| Compound | Symmetry | Case | Theory | Remark | Result |
|---|---|---|---|---|---|
| ordered SnSi2.5Ge1.5C2 | Cm | P_Ge (next to 4 Si), dopant: P, 16.7% | DFT-PBEsol | - | a-axis lattice constant 11.81 Å; cell length b 3.340 Å; lattice parameter c 11.05 Å; average bond length at the dopant site (4 nearest neighbors) 2.303 Å; change in average atomic volume -1.507 % |
| V4W(11-20) | R-3m | 8.5 Å thin film | DFT-HSE06 | - | workfunction 4.9 eV |
| BaRhB(101) | P4/nmm | 10.8 Å thin film | DFT-HSE06 | - | calculated energy band gap 0.0 eV |
| Sr2Ni4Ga3Sn | C222 | Al_Ga (4-fold site), on 1 of 9 sublattice sites | DFT-r2SCAN | - | substitution energy E_sub 0.0 eV |
| ordered Cd0.8Hg0.2Se0.2Te0.8 | I-4 | - | DFT-r2SCAN | - | K0 43 GPa |
| CdInPS(11-20) | R3m | 4.1 Å thin film | TASK | - | electron affinity (EA) 2.7 eV |
| Sr2PbO4-type Cd2SnO4 | - | Co_Cd, on 1 of 8 sublattice sites | GW (G0W0@r2SCAN) | - | calculated HOMO-LUMO energy gap ΔEHL 0.654 eV |
| SrRuSb2 | P4/nmm | - | DFT-r2SCAN | doubtful | density of states N(E) averaged over approximately EF ± 0.2 eV 0.364 states/eV per atom |
| AgSeF5 | Cc | - | DFT-HSE06 | - | calculated largest energy gap near the Fermi level 5.229 eV; calculated HOMO-LUMO energy gap ΔEHL 5.229 eV; modulus of rigidity (Hill average) 3.59 GPa; VRH Young's modulus 9.29 GPa; Poisson's ratio (Voigt–Reuss–Hill average) 0.292 |
| SrCaGe | P31m | Na_Sr, on 1 of 9 sublattice sites | BEEF-vdW | doubtful: it includes the strain energy of another functional's geometry | substitution energy E_sub 1.0 eV |
| In2Al2BAs5 | Cm | - | DFT-r2SCAN | - | V/N 23 A^3/atom |
| KCr5S8 | C2/m | neutral V_S (site 1 of 4), 28-atom cell, chemical potentials of the pure elements | SevenNet-0 (machine-learned potential) | not the ground state | defect formation enthalpy ΔHf 1.9 eV |